DFT results

According to diffusion Monte Carlo on cohesion (with LDA's fixed nodes, against r²SCAN), α-beryllium sulfate has a DMC correction to the cohesive energy of -0.14 eV per atom.

According to a learned potential, on a structure that the potential relaxed and DFT didn't, HfPdCu6Cs4F22 (C2/m) has a mean atomic volume of the structure optimised with a machine-learned potential and not with DFT of 16.38 Å³/atom, an energy of formation ΔEf from a machine-learned interatomic potential at the geometry optimized with that potential rather than DFT of -2.443 eV per atom and an energy relative to competing phases from a machine-learning potential, on a geometry optimized with the potential but not with DFT of 3 meV per atom.

According to HSE06, LiSc2O3 (Cmcm) has a calculated band-gap energy of 0.00 eV.

According to r²SCAN+U, VCrAgO4 (P-1) has a magnetization M of 0.29 Bohr magnetons per atom.